Fe4Pt5Rh4 (space group I4/m) by r2SCAN + SOC → MCA constant -4.57 MJ/m³, magnetic anisotropy energy (MAE) -1.3 meV per magnetic atom
BaH2O14P4Si (space group P-1), p-type carriers by r2SCAN + SOC (remark: The holes are so heavy that they may hop rather than move in bands, which the calculation assumes) → maximum PF/τ at 900 K 11 ×10¹⁰ W/(m K² s)
lithium triniobate (LiNb3O8) (space group Cmcm), Cl_O defect, 4c site (0, 0.92, 0.25) by r2SCAN with HSE06 band edges (remark: further charges may be stable) → ε(+/0) − Ev 4.04 eV, donor ionization energy (+/0) 0.11 eV
Ge4IrNi3 (space group Pm) by r²SCAN → principal EFG component Vzz at the Ir site 12.8 ×10²¹ V/m², ηQ(Ir) 0.45, size of the Ir NMR quadrupolar coupling CQ 252 MHz, highest Ir NQR frequency 130 MHz
RhIrPt (space group P4/nmm), 193Ir Mössbauer spectrum by r²SCAN → iridium quadrupole splitting Δ -0.21 mm/s, principal EFG component Vzz at the Ir site -1.34 ×10²¹ V/m², ηQ(Ir) 0.00
H4Na3Rh (space group Cmcm) by r2SCAN shifted to the HSE06 gap → direct absorption coefficient at 589 nm 28 per μm
Ba3PaPu2O9 (space group C2/m) by r2SCAN shifted to the HSE06 gap → direct absorption coefficient at 589 nm 13 per μm
Mn3O8Pd (space group R-3m) by r2SCAN + SOC → orbital moment of Mn for c-axis magnetisation -0.015 μB, orbital moment of Mn for a-axis magnetisation -0.011 μB
B4Ca2Co2Ir2Rh (space group Fmmm), 193Ir nuclear gamma resonance (NGR) spectrum by r²SCAN → iridium quadrupole splitting Δ 6.09 mm/s, principal EFG component Vzz at the Ir site 38.6 ×10²¹ V/m², ηQ(Ir) 0.38
Cs2IrAgH6 (space group P-3m1) by r²SCAN → principal EFG component Vzz at the Ir site 8.79 ×10²¹ V/m², ηQ(Ir) 0.00
CeNi2Sn2 (space group I4/mmm) by r²SCAN → real part of the dielectric constant at a wavelength of 633 nm 0.15
As4IrPt3Sr2 (space group P-4m2), 193Ir nuclear gamma resonance (NGR) spectrum by r²SCAN → iridium quadrupole splitting Δ -1.25 mm/s, principal EFG component Vzz at the Ir site -8.07 ×10²¹ V/m², ηQ(Ir) 0.00